First-principles data

Task: estimate the PBE0-D3(BJ)/SMD//B3LYP-D4 with no outer waters result for the complexation reaction [NbCl5(H2O)] + Cl⁻ ⇌ [NbCl6]⁻ + H2O in aqueous solution (remark: the same calculation in ωB97M-V/SMD missed its lab check; the method's mean absolute error on like measurements is 8.8 log units).
Answer: log10 of the binding constant at 25 °C 11.5

Task: estimate the PBE0-D3(BJ)/SMD//B3LYP-D4 with no outer waters result for the displacement of 4 H2O from [Ni(H2O)6]²⁺(aq) by C6H12NO4⁻(aq) to form [Ni(C6H12NO4)(H2O)2]⁺(aq) (ligand, in any protonation state: bicinate) (remark: the same calculation in ωB97M-V/SMD missed its lab check; the method's mean absolute error on like measurements is 8.8 log units).
Answer: log10 of the binding constant at 25 °C 18.2